DFT results

At the r2SCAN with HSE06 band edges level, the Er_Ti defect in rutile (TiO₂) (with the pure elements as reservoirs) (remark: the guest's 4f shell is frozen; not checked against measurements) shows a ΔH_f (E_F = E_VBM + E_g/2) of 0.85 eV and a preferred defect charge q with the electron chemical potential at mid-gap of -1 e. At the scalar-relativistic CCSD(T) level, an isolated pair of neutral Zn and Ta atoms (lowest electronic state found, relative to the separate atoms) (remark: not checked against measurements; lacks spin-orbit coupling, which matters here) shows a potential energy of interaction with the atoms 1 Å apart of 157.4 eV, a potential energy of interaction with the atoms 1.1 Å apart of 98.92 eV, a potential energy of interaction with the atoms 1.2 Å apart of 63.15 eV, a potential energy of interaction with the atoms 1.3 Å apart of 41.04 eV, a potential energy of interaction with the atoms 1.4 Å apart of 27.20 eV and a potential energy of interaction with the atoms 1.5 Å apart of 18.34 eV.